formula, symmetry, method, remark, mixing energy relative to BN and AlN in the P-6m2 structure [meV atom⁻¹]
Al5BN6, P-62m, r2SCAN+rVV10, doubtful: it includes the strain energy of another functional's geometry, 135.5
Al2BN3, Amm2, DFT-LDA, doubtful: it includes the strain energy of another functional's geometry, 115.2